1. CaCuIn$_3$ in Pnma: DFT-r2SCAN PDOS(E$_F$) of calcium 3d orbitals per eV per atom of Ca 0.33, PDOS(E$_F$) of copper 3d orbitals per eV per atom of Cu 0.073, PDOS(E$_F$) of indium 5s orbitals per eV per atom of In 0.063, PDOS(E$_F$) of indium 5p orbitals per eV per atom of In 0.28
2. Y2FeB in R3m: r²SCAN+rVV10 PDOS(E$_F$) of yttrium 4d orbitals per eV per atom of Y 0.60, PDOS(E$_F$) of iron 3d orbitals per eV per atom of Fe 0.51, PDOS(E$_F$) of boron 2p orbitals per eV per atom of B 0.36